Computed values

When interstitial Co in ferroelectric lithium tantalate in R3c is calculated with hybrid DFT (HSE06) (remark: a lower state may be missing; this method missed its lab check on levels), the ZPL position for hole capture by a center of charge +1 is 3.89 eV, the lattice reorganization energy λ (h⁺ capture, initial q = +1) is 1.14 eV, the mean energy of the phonons coupled to hole capture by a centre of charge +1 is 65 meV, the S (Huang–Rhys, lower bound) for h⁺ capture at q = +1 is 17.4, the ΔEb (classical, nonradiative hole capture, q = +1) is 1.66 eV and the vertical emission energy for radiative hole capture by the +1 state is 2.75 eV.
When interstitial N in MgSe₂Zn in P-4m2 (an ordered alloy) is calculated with DD-RSH-CAM (remark: a lower state may be missing; this method missed its lab check on levels), the ZPL position for hole capture by a center of charge -1 is 2.18 eV, the lattice reorganization energy λ (h⁺ capture, initial q = -1) is 0.94 eV, the mean energy of the phonons coupled to hole capture by a centre of charge -1 is 40 meV, the ΔEb (classical, nonradiative hole capture, q = -1) is 0.41 eV, the vertical emission energy for radiative hole capture by the -1 state is 1.24 eV and the free-to-bound emission linewidth at room temperature (hole capture in charge state -1) is 0.57 eV.
We ran DD-RSH-CAM on Nb on Al's site in YAG (Y3Al5O12) in Ia-3d (on the 16a site with 6 O neighbours at a mean 1.92 Å) and found that its ZPL position for hole capture by a center of charge +1 is 4.75 eV, its lattice reorganization energy λ (h⁺ capture, initial q = +1) is 1.24 eV, its mean energy of the phonons coupled to hole capture by a centre of charge +1 is 88 meV, its S (Huang–Rhys, lower bound) for h⁺ capture at q = +1 is 14.1, its ΔEb (classical, nonradiative hole capture, q = +1) is 2.49 eV and its vertical emission energy for radiative hole capture by the +1 state is 3.51 eV.
When interstitial Pt in corundum-type gallium oxide is calculated with DD-RSH-CAM (remark: a lower state may be missing; a charge may not be stable; the guest may have taken a host atom's site; this method missed its lab check on levels), the ZPL position for hole capture by a center of charge +3 is 3.41 eV, the lattice reorganization energy λ (h⁺ capture, initial q = +3) is 1.96 eV, the vertical emission energy for radiative hole capture by the +3 state is 1.45 eV and the free-to-bound emission linewidth at room temperature (hole capture in charge state +3) is 0.89 eV.